DFT results

silicon carbide(010) surface [No. 8], 7.4-Å-thick slab by DFT (PBEsol) → electron work function 4.99 eV; vs lab value: SiC (phase not stated): work function 3.5 eV (effective Richardson value, thermionic emission)
silver aluminum telluride (Ag$_{2}$AlTe$_{3}$) [No. 9], (010) slab, 6.6-Å-thick slab by DFT (PBEsol) → electron work function 5.51 eV
intermetallic MgNi$_{2}$Ga(110) surface [No. 123], 4.1-Å-thick slab by HSE06 hybrid DFT → electron work function 4.25 eV
NiSe2 [I41/amd], (110) surface, 9.7 Å film by r2SCAN meta-GGA → electron work function 4.98 eV